Relaxed structures from a DFT study of these cases:
- a 2-atom Zn cluster on α-cristobalite SiO2(101) with 4.9 F per nm²
- a single Zn adatom on α-cristobalite SiO2(101) with 4.9 F per nm²
- a 3-atom Zn cluster on α-cristobalite SiO2(101) with 4.9 F per nm²
- a 4-atom Zn cluster on α-cristobalite SiO2(101) with 4.9 F per nm²
- a 5-atom Zn cluster on α-cristobalite SiO2(101) with 4.9 F per nm²
- a 6-atom Zn cluster on α-cristobalite SiO2(101) with 4.9 F per nm²

They can include metastable forms and reference structures, such as a clean host or a free molecule. Learned potentials proposed many of the starting structures, and made any amorphous part.

A slab (F8H8O56Si32Zn2), relaxed in rev-vdW-DF2 with the first 40 atoms held:
106
Lattice="12.8567 0 0 -2.0524 12.6918 0 0 0 26.7" pbc="T T F"
H 7.08 2.814 2
H 3.353 5.987 2
H -0.375 9.16 2
H 8.755 12.333 2
H 1.73 0.184 2.474
H 10.859 3.357 2.474
H 7.132 6.53 2.474
H 3.405 9.703 2.474
O 5.86 1.102 3.332
O 2.133 4.275 3.332
O 11.262 7.448 3.332
O 7.535 10.621 3.332
Si 6.589 2.542 3.355
Si 2.862 5.715 3.355
Si -0.866 8.888 3.355
Si 8.264 12.061 3.355
Si 2.254 0.294 3.843
O 9.267 0.518 3.774
Si 11.383 3.467 3.843
O 5.539 3.691 3.774
Si 7.656 6.64 3.843
O 1.812 6.864 3.774
Si 3.929 9.813 3.843
O 10.941 10.037 3.774
O 0 2.816 3.898
O 9.129 5.989 3.898
O 5.402 9.162 3.898
O 1.675 12.335 3.898
Si 5.232 0.017 4.345
O 2.383 1.84 4.29
Si 1.505 3.19 4.345
O 11.512 5.013 4.29
Si 10.634 6.363 4.345
O 7.785 8.186 4.29
Si 6.907 9.536 4.345
O 4.058 11.359 4.29
O 7.806 2.578 4.414
O 4.078 5.75 4.414
O 0.351 8.923 4.414
O 9.48 12.096 4.414
Si 9.105 1.715 4.865
O 10.416 2.674 4.892
Si 5.377 4.888 4.865
O 6.688 5.847 4.892
Si 1.65 8.061 4.865
O 2.961 9.02 4.892
Si 10.779 11.234 4.865
O -0.766 12.193 4.892
O 5.263 0.652 5.845
O 1.536 3.825 5.845
O 10.669 7.002 5.842
O 6.935 10.171 5.845
O 8.895 1.113 6.358
O 5.162 4.285 6.356
O 1.438 7.457 6.356
O 10.564 10.633 6.357
Si 4.697 0.373 7.34
O 0.237 2.089 7.33
Si 0.969 3.541 7.34
O 9.358 5.267 7.311
Si 10.095 6.716 7.334
O 5.628 8.445 7.336
Si 6.371 9.892 7.342
O 1.91 11.614 7.333
O 3.632 1.53 7.745
O -0.098 4.696 7.746
O 9.029 7.871 7.737
O 5.311 11.051 7.75
O 10.985 0.581 7.928
Si 9.514 1.266 7.858
O 7.256 3.747 7.917
Si 5.785 4.433 7.855
O 3.528 6.919 7.924
Si 2.056 7.604 7.857
O -0.195 10.094 7.913
Si -1.669 10.773 7.857
Si 12.498 0.978 8.35
O 9.685 2.827 8.278
Si 8.766 4.158 8.335
O 5.956 5.994 8.277
Si 5.038 7.325 8.347
O 2.229 9.164 8.28
Si 1.314 10.497 8.345
O -1.503 12.332 8.287
O 5.904 0.429 8.425
O 2.177 3.599 8.424
O 11.299 6.764 8.423
O 7.582 9.942 8.423
Si 3.48 2.728 8.835
Si -0.252 5.896 8.833
Si 8.882 9.065 8.834
Si 5.156 12.251 8.837
O 8.521 0.504 8.885
O 4.795 3.669 8.884
O 1.063 6.839 8.882
O 10.206 9.994 8.881
F 12.541 1.569 9.821
F 8.798 4.76 9.802
F 5.071 7.901 9.824
F 1.342 11.076 9.82
F 3.265 2.122 10.278
F -0.465 5.292 10.277
F 8.664 8.444 10.27
F 4.94 11.65 10.282
Zn 8.587 11.837 11.819
Zn 9.425 2.125 12.216

A slab (F8H8O56Si32Zn3), relaxed in r2SCAN+rVV10 with the first 40 atoms held:
107
Lattice="12.8567 0 0 -2.0524 12.6918 0 0 0 26.7" pbc="T T F"
H 7.08 2.814 2
H 3.353 5.987 2
H -0.375 9.16 2
H 8.755 12.333 2
H 1.73 0.184 2.474
H 10.859 3.357 2.474
H 7.132 6.53 2.474
H 3.405 9.703 2.474
O 5.86 1.102 3.332
O 2.133 4.275 3.332
O 11.262 7.448 3.332
O 7.535 10.621 3.332
Si 6.589 2.542 3.355
Si 2.862 5.715 3.355
Si -0.866 8.888 3.355
Si 8.264 12.061 3.355
Si 2.254 0.294 3.843
O 9.267 0.518 3.774
Si 11.383 3.467 3.843
O 5.539 3.691 3.774
Si 7.656 6.64 3.843
O 1.812 6.864 3.774
Si 3.929 9.813 3.843
O 10.941 10.037 3.774
O 0 2.816 3.898
O 9.129 5.989 3.898
O 5.402 9.162 3.898
O 1.675 12.335 3.898
Si 5.232 0.017 4.345
O 2.383 1.84 4.29
Si 1.505 3.19 4.345
O 11.512 5.013 4.29
Si 10.634 6.363 4.345
O 7.785 8.186 4.29
Si 6.907 9.536 4.345
O 4.058 11.359 4.29
O 7.806 2.578 4.414
O 4.078 5.75 4.414
O 0.351 8.923 4.414
O 9.48 12.096 4.414
Si 9.104 1.719 4.845
Si 5.376 4.892 4.846
Si 1.649 8.065 4.845
Si 10.779 11.238 4.846
O 10.408 2.673 4.866
O 6.68 5.847 4.865
O 2.953 9.019 4.866
O -0.774 12.193 4.865
O 5.263 0.644 5.834
O 1.539 3.823 5.832
O 10.662 6.989 5.834
O 6.934 10.162 5.835
O 8.899 1.127 6.33
O 5.174 4.297 6.33
O 1.445 7.471 6.33
O 10.579 10.647 6.332
Si 4.709 0.361 7.322
O 0.238 2.093 7.281
Si 0.976 3.532 7.314
O 9.358 5.274 7.308
Si 10.103 6.708 7.322
O 5.638 8.449 7.317
Si 6.382 9.884 7.325
O 1.924 11.613 7.309
O 3.658 1.514 7.732
O -0.074 4.683 7.729
O 9.058 7.863 7.734
O 5.339 11.042 7.737
Si 9.506 1.279 7.822
Si 5.778 4.445 7.824
Si 2.053 7.614 7.822
Si -1.669 10.79 7.824
O 10.978 0.62 7.883
O 7.248 3.784 7.893
O 3.525 6.956 7.884
O -0.195 10.139 7.884
O 9.653 2.832 8.238
O 5.922 5.998 8.241
O 2.195 9.166 8.246
O -1.534 12.345 8.245
Si 12.488 0.991 8.287
Si 8.756 4.164 8.308
Si 5.031 7.335 8.309
Si 1.312 10.507 8.309
O 5.92 0.402 8.386
O 2.182 3.561 8.385
O 11.318 6.739 8.383
O 7.6 9.919 8.382
O 8.52 0.507 8.83
Si 3.491 2.718 8.796
O 4.787 3.669 8.828
Si -0.234 5.888 8.793
O 1.068 6.83 8.825
Si 8.9 9.068 8.801
O 10.213 9.995 8.824
Si 5.173 12.246 8.801
F 12.54 1.603 9.74
F 8.798 4.738 9.77
F 5.062 7.902 9.774
F 1.354 11.084 9.77
F 3.287 2.131 10.234
F -0.437 5.298 10.23
F 8.695 8.47 10.233
F 4.966 11.662 10.239
Zn 8.655 12.003 11.4
Zn -1.564 12.108 12.017
Zn 11.66 1.38 12.824

A slab (F8H8O56Si32Zn3), relaxed in r2SCAN+rVV10 with the first 40 atoms held:
107
Lattice="12.8567 0 0 -2.0524 12.6918 0 0 0 26.7" pbc="T T F"
H 7.08 2.814 2
H 3.353 5.987 2
H -0.375 9.16 2
H 8.755 12.333 2
H 1.73 0.184 2.474
H 10.859 3.357 2.474
H 7.132 6.53 2.474
H 3.405 9.703 2.474
O 5.86 1.102 3.332
O 2.133 4.275 3.332
O 11.262 7.448 3.332
O 7.535 10.621 3.332
Si 6.589 2.542 3.355
Si 2.862 5.715 3.355
Si -0.866 8.888 3.355
Si 8.264 12.061 3.355
Si 2.254 0.294 3.843
O 9.267 0.518 3.774
Si 11.383 3.467 3.843
O 5.539 3.691 3.774
Si 7.656 6.64 3.843
O 1.812 6.864 3.774
Si 3.929 9.813 3.843
O 10.941 10.037 3.774
O 0 2.816 3.898
O 9.129 5.989 3.898
O 5.402 9.162 3.898
O 1.675 12.335 3.898
Si 5.232 0.017 4.345
O 2.383 1.84 4.29
Si 1.505 3.19 4.345
O 11.512 5.013 4.29
Si 10.634 6.363 4.345
O 7.785 8.186 4.29
Si 6.907 9.536 4.345
O 4.058 11.359 4.29
O 7.806 2.578 4.414
O 4.078 5.75 4.414
O 0.351 8.923 4.414
O 9.48 12.096 4.414
Si 9.104 1.719 4.846
Si 5.376 4.892 4.846
Si 1.649 8.065 4.845
Si 10.779 11.238 4.845
O 10.408 2.673 4.866
O 6.68 5.847 4.866
O 2.953 9.019 4.866
O -0.774 12.193 4.865
O 5.267 0.651 5.831
O 1.535 3.818 5.834
O 10.661 6.99 5.834
O 6.937 10.162 5.835
O 8.9 1.123 6.33
O 5.173 4.298 6.331
O 1.443 7.472 6.33
O 10.582 10.645 6.331
Si 4.702 0.366 7.314
O 0.22 2.11 7.306
Si 0.971 3.542 7.32
O 9.358 5.281 7.317
Si 10.105 6.715 7.323
O 5.633 8.449 7.311
Si 6.377 9.884 7.322
O 1.91 11.619 7.285
O 3.653 1.518 7.726
O -0.071 4.702 7.729
O 9.062 7.874 7.733
O 5.331 11.043 7.729
Si 9.503 1.276 7.824
Si 5.776 4.447 7.824
Si 2.052 7.619 7.821
Si -1.676 10.804 7.825
O 10.972 0.614 7.9
O 7.247 3.787 7.896
O 3.523 6.961 7.888
O -0.204 10.145 7.905
O 9.648 2.83 8.238
O 5.92 6 8.243
O 2.196 9.174 8.238
O -1.529 12.359 8.234
Si 12.481 0.998 8.307
Si 8.756 4.165 8.31
Si 5.03 7.337 8.307
Si 1.312 10.514 8.291
O 5.906 0.396 8.386
O 2.181 3.568 8.387
O 11.318 6.75 8.386
O 7.582 9.918 8.392
O 8.513 0.504 8.831
Si 3.49 2.722 8.792
O 4.788 3.67 8.829
Si -0.234 5.903 8.799
O 1.073 6.839 8.83
Si 8.895 9.078 8.798
O 10.185 10.034 8.825
Si 5.165 12.245 8.794
F 1.39 11.116 9.747
F 12.527 1.575 9.769
F 8.797 4.734 9.775
F 5.066 7.912 9.77
F 3.288 2.125 10.227
F -0.438 5.3 10.23
F 8.698 8.489 10.236
F 4.96 11.654 10.23
Zn -0.439 8.888 11.437
Zn -1.001 11.503 11.913
Zn 1.299 10.404 12.872

A slab (F8H8O56Si32Zn3), relaxed in r2SCAN+rVV10 with the first 40 atoms held:
107
Lattice="12.8567 0 0 -2.0524 12.6918 0 0 0 26.7" pbc="T T F"
H 7.08 2.814 2
H 3.353 5.987 2
H -0.375 9.16 2
H 8.755 12.333 2
H 1.73 0.184 2.474
H 10.859 3.357 2.474
H 7.132 6.53 2.474
H 3.405 9.703 2.474
O 5.86 1.102 3.332
O 2.133 4.275 3.332
O 11.262 7.448 3.332
O 7.535 10.621 3.332
Si 6.589 2.542 3.355
Si 2.862 5.715 3.355
Si -0.866 8.888 3.355
Si 8.264 12.061 3.355
Si 2.254 0.294 3.843
O 9.267 0.518 3.774
Si 11.383 3.467 3.843
O 5.539 3.691 3.774
Si 7.656 6.64 3.843
O 1.812 6.864 3.774
Si 3.929 9.813 3.843
O 10.941 10.037 3.774
O 0 2.816 3.898
O 9.129 5.989 3.898
O 5.402 9.162 3.898
O 1.675 12.335 3.898
Si 5.232 0.017 4.345
O 2.383 1.84 4.29
Si 1.505 3.19 4.345
O 11.512 5.013 4.29
Si 10.634 6.363 4.345
O 7.785 8.186 4.29
Si 6.907 9.536 4.345
O 4.058 11.359 4.29
O 7.806 2.578 4.414
O 4.078 5.75 4.414
O 0.351 8.923 4.414
O 9.48 12.096 4.414
Si 9.104 1.719 4.845
Si 5.376 4.892 4.846
Si 1.65 8.065 4.846
Si 10.778 11.238 4.846
O 10.408 2.673 4.866
O 6.681 5.846 4.865
O 2.953 9.021 4.865
O -0.774 12.192 4.866
O 5.264 0.645 5.833
O 1.534 3.816 5.835
O 10.663 6.992 5.834
O 6.937 10.167 5.833
O 8.9 1.125 6.33
O 5.171 4.302 6.333
O 1.455 7.472 6.332
O 10.575 10.645 6.332
Si 4.697 0.37 7.317
O 0.226 2.105 7.311
Si 0.974 3.537 7.321
O 9.355 5.279 7.307
Si 10.097 6.714 7.318
O 5.636 8.447 7.299
Si 6.373 9.885 7.318
O 1.894 11.631 7.306
O 3.654 1.533 7.716
O -0.072 4.697 7.729
O 9.055 7.874 7.728
O 5.327 11.042 7.728
Si 9.501 1.278 7.823
Si 5.775 4.45 7.826
Si 2.056 7.633 7.826
Si -1.681 10.797 7.826
O 10.971 0.616 7.9
O 7.246 3.789 7.894
O 3.525 6.974 7.914
O -0.211 10.136 7.902
O 9.647 2.832 8.238
O 5.92 6.002 8.247
O 2.194 9.188 8.236
O -1.537 12.351 8.244
Si 12.48 0.994 8.31
Si 8.754 4.167 8.305
Si 5.039 7.345 8.315
Si 1.298 10.52 8.309
O 5.904 0.399 8.387
O 2.181 3.572 8.392
O 11.305 6.745 8.387
O 7.582 9.922 8.386
O 8.511 0.505 8.828
Si 3.492 2.726 8.795
O 4.795 3.665 8.831
Si -0.238 5.905 8.785
O 1.055 6.858 8.823
Si 8.889 9.076 8.795
O 10.187 10.023 8.832
Si 5.162 12.247 8.792
F 12.524 1.571 9.772
F 8.801 4.741 9.768
F 5.118 7.945 9.765
F 1.345 11.099 9.769
F 3.291 2.107 10.219
F -0.431 5.32 10.229
F 8.687 8.483 10.23
F 4.964 11.658 10.229
Zn 2.97 5.543 11.509
Zn 1.911 7.993 11.906
Zn 0.817 5.807 13.119

A slab (F8H8O56Si32Zn3), relaxed in PBEsol with the first 40 atoms held:
107
Lattice="12.8567 0 0 -2.0524 12.6918 0 0 0 26.7" pbc="T T F"
H 7.08 2.814 2
H 3.353 5.987 2
H -0.375 9.16 2
H 8.755 12.333 2
H 1.73 0.184 2.474
H 10.859 3.357 2.474
H 7.132 6.53 2.474
H 3.405 9.703 2.474
O 5.86 1.102 3.332
O 2.133 4.275 3.332
O 11.262 7.448 3.332
O 7.535 10.621 3.332
Si 6.589 2.542 3.355
Si 2.862 5.715 3.355
Si -0.866 8.888 3.355
Si 8.264 12.061 3.355
Si 2.254 0.294 3.843
O 9.267 0.518 3.774
Si 11.383 3.467 3.843
O 5.539 3.691 3.774
Si 7.656 6.64 3.843
O 1.812 6.864 3.774
Si 3.929 9.813 3.843
O 10.941 10.037 3.774
O 0 2.816 3.898
O 9.129 5.989 3.898
O 5.402 9.162 3.898
O 1.675 12.335 3.898
Si 5.232 0.017 4.345
O 2.383 1.84 4.29
Si 1.505 3.19 4.345
O 11.512 5.013 4.29
Si 10.634 6.363 4.345
O 7.785 8.186 4.29
Si 6.907 9.536 4.345
O 4.058 11.359 4.29
O 7.806 2.578 4.414
O 4.078 5.75 4.414
O 0.351 8.923 4.414
O 9.48 12.096 4.414
Si 9.106 1.718 4.858
O 10.414 2.675 4.883
Si 5.379 4.891 4.858
O 6.686 5.848 4.882
Si 1.652 8.064 4.858
O 2.959 9.021 4.882
Si 10.782 11.237 4.858
O -0.768 12.195 4.882
O 5.266 0.645 5.843
O 1.534 3.812 5.846
O 10.66 6.984 5.847
O 6.936 10.156 5.847
O 8.902 1.129 6.354
O 5.175 4.303 6.354
O 1.445 7.478 6.354
O 10.584 10.65 6.354
Si 4.707 0.375 7.339
Si 0.976 3.551 7.345
Si 10.11 6.724 7.349
Si 6.382 9.893 7.347
O 1.907 11.628 7.337
O 0.218 2.119 7.358
O 9.356 5.29 7.369
O 5.631 8.458 7.363
O 3.655 1.538 7.743
O -0.069 4.721 7.747
O 5.333 11.062 7.746
O 9.064 7.893 7.751
O 10.977 0.604 7.935
Si 9.509 1.285 7.854
O 7.251 3.777 7.931
Si 5.783 4.455 7.855
O 3.527 6.95 7.922
Si 2.059 7.627 7.852
O -0.199 10.135 7.94
Si -1.67 10.812 7.856
O 9.67 2.84 8.281
O 5.943 6.01 8.286
O 2.218 9.183 8.281
Si 1.314 10.517 8.348
O -1.507 12.369 8.276
O 5.914 0.424 8.418
Si 12.483 1.001 8.363
O 2.189 3.596 8.418
Si 8.758 4.169 8.367
O 11.326 6.779 8.418
Si 5.032 7.34 8.364
O 7.59 9.947 8.423
Si 3.494 2.734 8.826
Si -0.229 5.915 8.834
Si 8.9 9.09 8.833
Si 5.17 12.258 8.828
O 8.522 0.52 8.88
O 4.797 3.686 8.878
O 1.082 6.855 8.879
O 10.195 10.051 8.874
F 12.518 1.561 9.84
F 8.787 4.719 9.846
F 5.056 7.897 9.841
F 1.381 11.101 9.818
F 3.285 2.133 10.267
F -0.442 5.308 10.271
F 8.694 8.497 10.276
F 4.956 11.662 10.27
Zn -0.445 8.885 11.493
Zn -1.007 11.5 11.969
Zn 1.292 10.401 12.928

A slab (F8H8O56Si32Zn3), relaxed in rev-vdW-DF2 with the first 40 atoms held:
107
Lattice="12.8567 0 0 -2.0524 12.6918 0 0 0 26.7" pbc="T T F"
H 7.08 2.814 2
H 3.353 5.987 2
H -0.375 9.16 2
H 8.755 12.333 2
H 1.73 0.184 2.474
H 10.859 3.357 2.474
H 7.132 6.53 2.474
H 3.405 9.703 2.474
O 5.86 1.102 3.332
O 2.133 4.275 3.332
O 11.262 7.448 3.332
O 7.535 10.621 3.332
Si 6.589 2.542 3.355
Si 2.862 5.715 3.355
Si -0.866 8.888 3.355
Si 8.264 12.061 3.355
Si 2.254 0.294 3.843
O 9.267 0.518 3.774
Si 11.383 3.467 3.843
O 5.539 3.691 3.774
Si 7.656 6.64 3.843
O 1.812 6.864 3.774
Si 3.929 9.813 3.843
O 10.941 10.037 3.774
O 0 2.816 3.898
O 9.129 5.989 3.898
O 5.402 9.162 3.898
O 1.675 12.335 3.898
Si 5.232 0.017 4.345
O 2.383 1.84 4.29
Si 1.505 3.19 4.345
O 11.512 5.013 4.29
Si 10.634 6.363 4.345
O 7.785 8.186 4.29
Si 6.907 9.536 4.345
O 4.058 11.359 4.29
O 7.806 2.578 4.414
O 4.078 5.75 4.414
O 0.351 8.923 4.414
O 9.48 12.096 4.414
Si 9.105 1.715 4.865
O 10.415 2.674 4.892
Si 5.377 4.888 4.865
O 6.688 5.848 4.892
Si 1.65 8.061 4.865
O 2.961 9.02 4.892
Si 10.78 11.234 4.865
O -0.766 12.193 4.891
O 5.267 0.659 5.842
O 1.537 3.825 5.845
O 10.662 6.997 5.846
O 6.937 10.17 5.846
O 8.89 1.111 6.356
O 5.164 4.285 6.357
O 1.435 7.46 6.357
O 10.57 10.633 6.357
Si 4.691 0.369 7.331
O 0.215 2.1 7.322
Si 0.961 3.545 7.337
O 9.352 5.272 7.336
Si 10.095 6.72 7.342
O 5.631 8.439 7.332
Si 6.367 9.889 7.34
O 1.904 11.609 7.298
O 3.623 1.522 7.74
O -0.098 4.707 7.739
O 9.034 7.88 7.747
O 5.302 11.046 7.743
O 10.976 0.573 7.928
Si 9.507 1.26 7.858
O 7.252 3.747 7.927
Si 5.78 4.43 7.858
O 3.527 6.922 7.92
Si 2.055 7.605 7.857
O -0.201 10.102 7.932
Si -1.672 10.786 7.859
Si 12.488 0.984 8.343
O 9.679 2.82 8.278
Si 8.763 4.152 8.349
O 5.95 5.989 8.284
Si 5.037 7.324 8.347
O 2.225 9.167 8.28
Si 1.317 10.504 8.328
O -1.499 12.347 8.276
O 5.891 0.417 8.425
O 2.166 3.588 8.426
O 11.303 6.772 8.425
O 7.571 9.944 8.428
Si 3.472 2.719 8.831
Si -0.25 5.9 8.836
Si 8.879 9.077 8.837
Si 5.147 12.243 8.833
O 8.511 0.498 8.883
O 4.787 3.662 8.88
O 1.069 6.836 8.884
O 10.188 10.025 8.883
F 12.527 1.572 9.815
F 8.797 4.729 9.825
F 5.069 7.906 9.821
F 1.378 11.119 9.791
F 3.261 2.109 10.274
F -0.465 5.28 10.273
F 8.664 8.471 10.28
F 4.932 11.637 10.277
Zn -0.406 8.677 11.722
Zn -1.062 11.559 12.059
Zn 1.539 10.456 13.164

A slab (F8H8O56Si32Zn4), relaxed in r2SCAN+rVV10 with the first 40 atoms held:
108
Lattice="12.8567 0 0 -2.0524 12.6918 0 0 0 26.7" pbc="T T F"
H 7.08 2.814 2
H 3.353 5.987 2
H -0.375 9.16 2
H 8.755 12.333 2
H 1.73 0.184 2.474
H 10.859 3.357 2.474
H 7.132 6.53 2.474
H 3.405 9.703 2.474
O 5.86 1.102 3.332
O 2.133 4.275 3.332
O 11.262 7.448 3.332
O 7.535 10.621 3.332
Si 6.589 2.542 3.355
Si 2.862 5.715 3.355
Si -0.866 8.888 3.355
Si 8.264 12.061 3.355
Si 2.254 0.294 3.843
O 9.267 0.518 3.774
Si 11.383 3.467 3.843
O 5.539 3.691 3.774
Si 7.656 6.64 3.843
O 1.812 6.864 3.774
Si 3.929 9.813 3.843
O 10.941 10.037 3.774
O 0 2.816 3.898
O 9.129 5.989 3.898
O 5.402 9.162 3.898
O 1.675 12.335 3.898
Si 5.232 0.017 4.345
O 2.383 1.84 4.29
Si 1.505 3.19 4.345
O 11.512 5.013 4.29
Si 10.634 6.363 4.345
O 7.785 8.186 4.29
Si 6.907 9.536 4.345
O 4.058 11.359 4.29
O 7.806 2.578 4.414
O 4.078 5.75 4.414
O 0.351 8.923 4.414
O 9.48 12.096 4.414
Si 9.103 1.718 4.846
Si 5.378 4.892 4.846
Si 1.649 8.064 4.847
Si 10.778 11.237 4.846
O 10.408 2.673 4.869
O 6.681 5.849 4.867
O 2.953 9.019 4.868
O -0.774 12.192 4.868
O 5.263 0.646 5.834
O 1.533 3.818 5.835
O 10.668 6.998 5.832
O 6.936 10.17 5.833
O 8.896 1.121 6.33
O 5.187 4.302 6.334
O 1.443 7.469 6.332
O 10.572 10.641 6.332
Si 4.7 0.367 7.319
O 0.228 2.105 7.315
Si 0.971 3.541 7.322
O 9.37 5.277 7.298
Si 10.108 6.716 7.318
O 5.634 8.451 7.298
Si 6.374 9.889 7.319
O 1.91 11.62 7.312
O 3.644 1.52 7.719
O -0.075 4.7 7.73
O 9.056 7.868 7.729
O 5.329 11.046 7.733
Si 9.507 1.273 7.821
Si 5.786 4.454 7.831
Si 2.052 7.621 7.824
Si -1.675 10.792 7.823
O 10.976 0.605 7.889
O 7.259 3.8 7.918
O 3.522 6.958 7.893
O -0.205 10.129 7.891
O 9.662 2.828 8.231
O 2.2 9.175 8.241
O -1.528 12.347 8.239
Si 12.483 0.988 8.308
Si 8.777 4.168 8.307
O 5.923 6.009 8.251
Si 5.029 7.346 8.305
Si 1.304 10.509 8.309
O 5.91 0.411 8.387
O 2.182 3.579 8.389
O 11.316 6.755 8.388
O 7.586 9.923 8.386
O 8.519 0.506 8.834
Si 3.487 2.723 8.787
O 4.793 3.66 8.817
Si -0.235 5.903 8.798
O 1.067 6.847 8.836
Si 8.893 9.073 8.793
O 10.195 10.017 8.834
Si 5.165 12.253 8.797
F 12.518 1.558 9.773
F 8.864 4.753 9.766
F 5.07 7.954 9.756
F 1.341 11.082 9.773
F 3.282 2.118 10.22
F -0.443 5.312 10.234
F 8.684 8.479 10.23
F 4.957 11.665 10.234
Zn 6.098 3.391 12.006
Zn 4.199 5.192 12.011
Zn 6.709 5.941 12.069
Zn 5.621 4.787 14.154

A slab (F8H8O56Si32Zn4), relaxed in r2SCAN+rVV10 with the first 40 atoms held:
108
Lattice="12.8567 0 0 -2.0524 12.6918 0 0 0 26.7" pbc="T T F"
H 7.08 2.814 2
H 3.353 5.987 2
H -0.375 9.16 2
H 8.755 12.333 2
H 1.73 0.184 2.474
H 10.859 3.357 2.474
H 7.132 6.53 2.474
H 3.405 9.703 2.474
O 5.86 1.102 3.332
O 2.133 4.275 3.332
O 11.262 7.448 3.332
O 7.535 10.621 3.332
Si 6.589 2.542 3.355
Si 2.862 5.715 3.355
Si -0.866 8.888 3.355
Si 8.264 12.061 3.355
Si 2.254 0.294 3.843
O 9.267 0.518 3.774
Si 11.383 3.467 3.843
O 5.539 3.691 3.774
Si 7.656 6.64 3.843
O 1.812 6.864 3.774
Si 3.929 9.813 3.843
O 10.941 10.037 3.774
O 0 2.816 3.898
O 9.129 5.989 3.898
O 5.402 9.162 3.898
O 1.675 12.335 3.898
Si 5.232 0.017 4.345
O 2.383 1.84 4.29
Si 1.505 3.19 4.345
O 11.512 5.013 4.29
Si 10.634 6.363 4.345
O 7.785 8.186 4.29
Si 6.907 9.536 4.345
O 4.058 11.359 4.29
O 7.806 2.578 4.414
O 4.078 5.75 4.414
O 0.351 8.923 4.414
O 9.48 12.096 4.414
Si 9.104 1.72 4.843
Si 5.377 4.892 4.845
Si 1.649 8.065 4.846
Si 10.778 11.238 4.846
O 10.408 2.674 4.866
O 6.68 5.847 4.865
O 2.953 9.02 4.866
O -0.774 12.192 4.865
O 5.262 0.644 5.835
O 1.536 3.82 5.834
O 10.665 6.992 5.833
O 6.932 10.166 5.834
O 8.903 1.125 6.327
O 5.176 4.298 6.331
O 1.447 7.469 6.331
O 10.575 10.645 6.331
Si 4.707 0.363 7.323
O 0.244 2.095 7.3
Si 0.979 3.534 7.32
O 9.365 5.273 7.304
Si 10.105 6.711 7.319
O 5.639 8.444 7.308
Si 6.378 9.881 7.322
O 1.912 11.62 7.313
O 3.664 1.52 7.738
O -0.072 4.686 7.736
O 9.058 7.864 7.732
O 5.326 11.027 7.744
Si 9.513 1.271 7.815
Si 5.78 4.451 7.824
Si 2.053 7.616 7.824
Si -1.673 10.788 7.823
O 10.986 0.618 7.888
O 7.25 3.789 7.897
O 3.524 6.957 7.895
O -0.201 10.13 7.886
O 9.651 2.824 8.24
O 5.927 6.002 8.244
O 2.196 9.169 8.244
O -1.528 12.34 8.247
Si 12.496 0.988 8.303
Si 8.761 4.162 8.3
Si 5.033 7.337 8.308
Si 1.306 10.506 8.307
O 5.919 0.397 8.387
O 2.186 3.568 8.388
O 11.317 6.743 8.383
O 7.593 9.917 8.383
O 8.533 0.481 8.814
Si 3.496 2.726 8.8
O 4.789 3.679 8.829
Si -0.235 5.894 8.796
O 1.066 6.838 8.83
Si 8.897 9.069 8.8
O 10.207 10 8.828
Si 5.171 12.241 8.8
F 12.543 1.58 9.76
F 8.82 4.746 9.763
F 5.073 7.915 9.769
F 1.341 11.079 9.77
F 3.293 2.14 10.238
F -0.449 5.31 10.234
F 8.691 8.466 10.23
F 4.979 11.664 10.244
Zn 8.475 12.105 11.419
Zn 7.005 2.688 11.544
Zn 9.545 1.931 11.765
Zn 8.72 4.154 12.999

A slab (F8H8O56Si32Zn4), relaxed in r2SCAN+rVV10 with the first 40 atoms held:
108
Lattice="12.8567 0 0 -2.0524 12.6918 0 0 0 26.7" pbc="T T F"
H 7.08 2.814 2
H 3.353 5.987 2
H -0.375 9.16 2
H 8.755 12.333 2
H 1.73 0.184 2.474
H 10.859 3.357 2.474
H 7.132 6.53 2.474
H 3.405 9.703 2.474
O 5.86 1.102 3.332
O 2.133 4.275 3.332
O 11.262 7.448 3.332
O 7.535 10.621 3.332
Si 6.589 2.542 3.355
Si 2.862 5.715 3.355
Si -0.866 8.888 3.355
Si 8.264 12.061 3.355
Si 2.254 0.294 3.843
O 9.267 0.518 3.774
Si 11.383 3.467 3.843
O 5.539 3.691 3.774
Si 7.656 6.64 3.843
O 1.812 6.864 3.774
Si 3.929 9.813 3.843
O 10.941 10.037 3.774
O 0 2.816 3.898
O 9.129 5.989 3.898
O 5.402 9.162 3.898
O 1.675 12.335 3.898
Si 5.232 0.017 4.345
O 2.383 1.84 4.29
Si 1.505 3.19 4.345
O 11.512 5.013 4.29
Si 10.634 6.363 4.345
O 7.785 8.186 4.29
Si 6.907 9.536 4.345
O 4.058 11.359 4.29
O 7.806 2.578 4.414
O 4.078 5.75 4.414
O 0.351 8.923 4.414
O 9.48 12.096 4.414
Si 9.104 1.719 4.845
Si 5.378 4.893 4.846
Si 1.649 8.065 4.845
Si 10.778 11.238 4.845
O 10.408 2.673 4.865
O 6.68 5.848 4.864
O 2.953 9.019 4.865
O -0.775 12.192 4.865
O 5.262 0.643 5.834
O 1.532 3.815 5.835
O 10.666 6.994 5.832
O 6.936 10.167 5.833
O 8.898 1.124 6.329
O 5.187 4.304 6.333
O 1.444 7.472 6.331
O 10.574 10.644 6.33
Si 4.699 0.364 7.319
O 0.224 2.104 7.313
Si 0.97 3.537 7.321
O 9.364 5.276 7.297
Si 10.106 6.711 7.317
O 5.63 8.45 7.297
Si 6.373 9.885 7.318
O 1.905 11.62 7.31
O 3.649 1.519 7.72
O -0.072 4.697 7.73
O 9.058 7.865 7.729
O 5.331 11.043 7.733
Si 9.503 1.276 7.82
Si 5.78 4.456 7.831
Si 2.047 7.624 7.824
Si -1.679 10.795 7.823
O 10.971 0.612 7.892
O 7.253 3.804 7.92
O 3.517 6.965 7.895
O -0.209 10.136 7.894
O 9.652 2.829 8.233
O 2.19 9.177 8.242
O -1.537 12.348 8.24
Si 12.479 0.991 8.309
Si 8.77 4.17 8.308
O 5.914 6.01 8.251
Si 5.024 7.348 8.306
Si 1.299 10.512 8.309
O 5.908 0.401 8.386
O 2.18 3.57 8.388
O 11.313 6.745 8.386
O 7.583 9.913 8.385
O 8.514 0.506 8.829
Si 3.487 2.72 8.788
O 4.787 3.663 8.816
Si -0.236 5.9 8.796
O 1.061 6.848 8.831
Si 8.892 9.07 8.792
O 10.19 10.018 8.829
Si 5.165 12.249 8.795
F 12.518 1.563 9.772
F 8.858 4.756 9.764
F 5.068 7.955 9.755
F 1.341 11.088 9.77
F 3.285 2.117 10.22
F -0.439 5.311 10.232
F 8.689 8.478 10.229
F 4.962 11.662 10.233
Zn 4.196 5.201 12.046
Zn 6.092 3.412 12.051
Zn 6.695 5.953 12.075
Zn 5.631 4.833 14.175
